Simulation summary

r2SCAN on HSE06 geometries gives a zirconium atom occupying a hafnium lattice site neighboring a fluorine atom occupying an oxygen lattice site in o-hafnium(IV) oxide (space group Pca2₁) (charge 0, spin 1/2, on the O site with 3 Hf at a mean 2.10 Å, about C1 symmetry, nucleus: O with 3 Hf at 2.13 to 2.18 Å and 1 Zr at 2.19 Å, 2.19 Å from the atom with the most spin) (remark: the electron may be partly the host's own; in a test radical the isotropic part was over 25% off the all-electron value) a ¹⁷O isotropic hyperfine coupling constant of -7.92 MHz and a ¹⁷O anisotropic HFCC A_aniso (A∥ = A_iso + 2A_aniso) of -6.51 MHz.
DD-PBE0 on HSE06 geometries predicts that a cobalt atom occupying an aluminum lattice site in alpha-aluminum(III) oxide (charge -1, spin 3/2, about C3 symmetry, nucleus: O with 3 Al at 1.81 to 1.92 Å and 1 Co at 1.97 Å, 1.97 Å from the atom with the most spin, mean of 3 alike) has a ¹⁷O isotropic hyperfine coupling constant of -13.2 MHz, a ¹⁷O anisotropic HFCC A_aniso (A∥ = A_iso + 2A_aniso) of -2.80 MHz, an e²qQ/h for ¹⁷O of 2.07 MHz and a local spin population from Voronoi analysis of 0.043 electrons.
DFT-HSE06 predicts that a nitrogen atom occupying an oxygen lattice site neighboring a germanium atom occupying a zirconium lattice site in monoclinic zirconium(IV) oxide (space group P2₁/c) (charge 0, spin 1/2, on the O site with 3 Zr at a mean 2.09 Å, about C1 symmetry, nucleus: O with 1 Ge at 2.00 Å and 3 Zr at 2.18 to 2.34 Å, 2.9 Å from the atom with the most spin) (remark: this charge is never the stable one) has a ¹⁷O isotropic hyperfine coupling constant of -3.27 MHz, a ¹⁷O anisotropic HFCC A_aniso (A∥ = A_iso + 2A_aniso) of -2.74 MHz, an e²qQ/h for ¹⁷O of -3.42 MHz, an EFG asymmetry (Vxx − Vyy)/Vzz of 0.23, a local spin population from Voronoi analysis of 0.014 electrons and a Np↑ − Np↓ in the atom's PAW sphere of 0.011 electrons.
r2SCAN on HSE06 geometries gives Hf on Ga's site next to a vacancy of Ga in beta-Ga2O3 (space group C2/m) (charge 0, spin 1, on the Ga site with 4 O at a mean 1.84 Å and the Ga site with 4 O at a mean 1.84 Å, about C2h symmetry, nucleus: O with 2 Ga at 1.98 to 1.99 Å, with the most spin, mean of 2 alike) (remark: in a test radical the isotropic part was over 25% off the all-electron value) a ¹⁷O isotropic hyperfine coupling constant of -51.2 MHz and a ¹⁷O anisotropic HFCC A_aniso (A∥ = A_iso + 2A_aniso) of -66.0 MHz.
PBEsol on HSE06 geometries gives a sulfur atom occupying an oxygen lattice site neighboring a carbon atom occupying a silicon lattice site in alpha-quartz silicon(IV) oxide (space group P3₂21) (charge +1, spin 1/2, about C1 symmetry, nucleus: O with 2 Si at 1.61 Å, 3.15 Å from the atom with the most spin) a ¹⁷O isotropic hyperfine coupling constant of -3.08 MHz, a ¹⁷O anisotropic HFCC A_aniso (A∥ = A_iso + 2A_aniso) of -1.73 MHz, an e²qQ/h for ¹⁷O of -5.09 MHz and a local spin population from Voronoi analysis of 0.012 electrons.
DFT-HSE06 gives Mg on Hf's site next to Y on Hf's site in HfZrO4 (space group Pc) (polar orthorhombic phase, Hf and Zr in alternate (001) planes, charge 0, spin 1/2, about C1 symmetry, nucleus: O with 2 Zr at 2.09 to 2.10 Å, 1 O at 2.17 Å and 1 Hf at 2.63 Å, with the most spin) (remark: a lower, rearranged state exists) a ¹⁷O isotropic hyperfine coupling constant of -46.3 MHz, a ¹⁷O anisotropic HFCC A_aniso (A∥ = A_iso + 2A_aniso) of -97.0 MHz, an e²qQ/h for ¹⁷O of -9.94 MHz, an EFG asymmetry (Vxx − Vyy)/Vzz of 0.19, a local spin population from Voronoi analysis of 0.614 electrons and a site-projected net spin of s character (PAW sphere) of 0.010 electrons.